Simulation summary

When zinc-blende ZnSe is calculated with r²SCAN+rVV10, the mass density is 5.34 g/cm³ and the atomization energy per atom is 3.02 eV/atom. In experiments on it, the density is 5.266 g/cm³ (cubic, 300 K) and the cohesive energy is 119.2 kcal/mol (atomization energy per formula unit).

We ran the study of doping limits (r²SCAN, against HSE06's band edges) on IrPS in P2_13 and found that its depth of the n-type pinning level below the bottom of the conduction band is -0.09 eV, its VBM-referenced Fermi energy at the hole-doping limit is 0.28 eV and its lesser of the p-type doping limit above EV and the n-type doping limit below EC is -0.09 eV.

When Mg2HgZnS4 in I-42m is calculated with DD-r²SCANH with spin-orbit coupling, the bandgap difference (lowest direct − fundamental, DD-r2SCANH) is 0.00 eV.

We ran r2SCAN on SrAlSiH in P3m1 (remark: no self-trapped carrier was found) and found that its stabilisation energy of the self-trapped hole relative to the delocalised hole is 0.00 eV.